Simulation summary

With rev-vdW-DF2, we obtain for the dissociation of adsorbed HCN into adsorbed CN and H on Si/Ti-terminated C54 TiSi2(131) (a < b < c setting) a breaking C-H bond distance at the TS of 1.54 angstrom, a magnitude of the TS imaginary frequency with the slab atoms held fixed of 911 cm⁻¹, a net adsorbate charge at the transition state from Bader analysis of -1.25 e and a ZPVE correction to the forward barrier height of -0.15 eV.

Calculations on the gas-phase reaction Co(iPr-amd)3 → Co(iPr-amd)2 + iPr-amd (iPr-amd: N,N'-diisopropylacetamidinato) with a collision-limit estimate on PBE0-D3(BJ) (remark: not checked against measurements; the functionals disagree widely; at the collision or kT/h limit) yield a maximum possible log10 k∞ at 300 °C, k∞ in s⁻¹ of 13.1 and a maximum possible log10 k∞ at 400 °C, k∞ in s⁻¹ of 13.1.

Calculations on gaseous NS⁻ (triplet, anion of: nitrogen monosulfide) with ωB97M-V//ωB97X-D3(BJ) (remark: the singlet is spin-contaminated, so the true gap is probably about twice this) yield a singlet–triplet electronic energy gap (E_S − E_T) of 0.39 eV.

Calculations on an Al atom (bonded to 2 C and Cl, and to O of the surface) of intact adsorbed AlMe2Cl on 4H-SiC(0001) with each outermost Si capped by one OH (surface concentration Γ = 1.02 nm⁻²) with r2SCAN on r2SCAN+rVV10 geometries (remark: an idealized termination) yield a Q_Bader of Al (ground state) of 2.33 e, an Al Bader charge (core-hole state, incl. hole charge) of 2.44 e and a Bader electron gain ΔN of the adsorbate in response to core ionization (overestimates the transferred charge) of 0.15.

With r2SCAN+rVV10, we obtain for a 3-layer stack of InSe in AbbA CaaC AbbA stacking (stacking order: bottom → top, anions: uppercase) (remark: not checked against measurements) a layer-resolved CBM weight (layer 2, numbered bottom to top) of 39 % and a layer-resolved CBM weight (layer 3, numbered bottom to top) of 31 %.

Calculations on the dissociation of adsorbed CH3C(CH2)CH2 into adsorbed CH3C(CH)CH2 and H on the Al/Ir-terminated IrAl(110) surface with harmonic transition-state theory on RPBE//rev-vdW-DF2 yield a decadic logarithm of the forward rate coefficient in s⁻¹ at 200 °C of 7.6, a decadic logarithm of the forward rate coefficient in s⁻¹ at 300 °C of 8.6, a decadic logarithm of the forward rate coefficient in s⁻¹ at 400 °C of 9.3 and a log10 k_b (s⁻¹ per site, unit coverages) at 300 °C of 7.1.

With ωB97M-V//r2SCAN+rVV10, we obtain for the reaction N-H* + HfCp(OMe)3 → N-Hf(C5H5)(OMe)2* + MeOH (HfCp(OMe)3 = (cyclopentadienyl)trimethoxohafnium) at a full inhibitor layer of acetylacetone (enol) (bound by Hacac + NH2* → C5H7O2* + NH3; 3.4 per nm²), less one molecule per cell, on amorphous Si3N4 with 4.3 NH2 and 4.3 NH per nm² (1.16 nm² cell) (remark: not checked against measurements; its edge-sharing tetrahedra may be unusually reactive; one patch of a glass that a learned potential made; the slab has a lower form) a transition-state energy relative to the separated reactants of 0.81 eV, an activation energy E_a referenced to the adsorbed state of 1.65 eV, an E_TS(inhibited) − E_TS(uninhibited), each at its best site of 1.42 eV, a reaction energy to the adsorbed products, relative to the separated reactants of 0.29 eV and a ΔE_rxn (separated reactants → separated products) of 0.61 eV.

With r2SCAN+rVV10//rev-vdW-DF2, we obtain for MoOBr4 adspecies on the Si termination of Mo3Si(110) (remark: the same calculation in rev-vdW-DF2 missed its lab check on binding energies) a harmonic Gibbs free energy of adsorption at 10 Pa and 200 °C of -2.57 eV, a harmonic Gibbs free energy of adsorption at 10 Pa and 300 °C of -2.28 eV and a harmonic Gibbs free energy of adsorption at 10 Pa and 400 °C of -2.00 eV.

With optB88-vdW//rev-vdW-DF2, we obtain for the reaction MoH2Cp2* → MoH2(cyclo[CCHCHCHCH])(Cp)* + H* on Si-terminated tetragonal MoSi2(112) precovered with 15.7 Si per nm² (periodic surface cell of 1.65 square nanometres) (remark: the same calculation in rev-vdW-DF2 missed its lab check on clean surfaces' barriers; the barrier may be far too high, as the path may not begin at the reactant's lowest pose; the surface itself rearranges; the layer rearranges into a lower form than its reference; the search may have missed a lower arrangement of the layer; the layer is metastable) a transition-state energy relative to the gas-phase reactant of 0.18 eV.

With r2SCAN, we obtain for a free-standing [110] NW (diameter 0.62 nm) of cobalt disilicide [Fm-3m] (9 atoms per unit cell, composition Co3Si6) (remark: not checked against measurements; magnetic here, unlike the bulk, perhaps spuriously) an E − E_bulk per atom at 0 K of 1.090 eV atom⁻¹ and an excess energy per unit nominal surface area at 0 K of 2.16 J/m².

Calculations on Co/Ru(0001) (single adatom, 1.5% biaxial tensile strain) with r2SCAN+rVV10 (remark: not checked against measurements) yield a ΔE_hop, easy direction of 0.235 eV.

With ωB97M-V/SMD//B3LYP-D4, we obtain for the aqueous cleavage of the Ge-O bond of Ge(GeH3)3-OGeH3 (a cluster model of germanium's native oxide) by OH⁻ (3 extra explicit H2O, [etchant] = 1 M, associative pathway) (remark: this method missed its lab check; rough, as its top isn't a saddle) a gas-phase electronic contribution to the activation free energy at 25 °C of -81.2 kJ/mol, a contribution of implicit solvation to the free energy of activation at 25 °C of 52.3 kJ/mol, a zero-point vibrational energy (ZPVE) contribution to the Gibbs energy of activation at 25 °C of 7.4 kJ/mol, a thermal contribution to the activation enthalpy (excluding zero-point energy) at 25 °C of -0.1 kJ/mol and a ΔG‡ − ΔH‡ at 25 °C (entropic term, −TΔS‡) of 56.3 kJ/mol.

With PBEsol, we obtain for polar orthorhombic (Pca21) ZrO2 with Ge on 3.12% of the cation sites (stress-free, one quasi-random Zr31GeO64 cell, single domain, axis 1 the long one and 3 along the polarization as counted from fluorite) (remark: not checked against measurements) an e33 of -1.63 C/m², an e31 of -1.83 C/m², an e32 of -1.88 C/m², an e15 of -0.31 C/m² and an e24 of 0.86 C/m².

Calculations on perovskite-structured LaAlO3 ((111)-oriented film under -2% biaxial strain, space group C2/m, pseudocubic axes with a ≤ b ≤ c, single domain, 0 K, constant strain) with PBEsol (remark: not checked against measurements) yield a static relative permittivity ε_r (lowest principal value) of 22.0, an intermediate principal static dielectric constant of 23.9 and a static dielectric constant κ along the highest-permittivity principal axis of 25.2.

With rev-vdW-DF2//r2SCAN+rVV10, we obtain for the reaction Mg* + PMe3(g) → Mg(PMe3)* at a top Mg atom (originally bonded to 5 F) on MgF2(110) facet (in-plane supercell area: 1.58 nm2) (remark: not checked against measurements) an energy of reaction for ligand uptake of -1.24 eV.

With r2SCAN+rVV10//rev-vdW-DF2, we obtain for the decomposition of adsorbed Al(N(CH3)2)(CH3O) to adsorbed Al(CH3O) and N(CH3)2 on aluminum-terminated Al3Ta(110) (remark: the same calculation in rev-vdW-DF2 missed its lab check) an activation energy from the adsorbed reactant of 1.16 eV.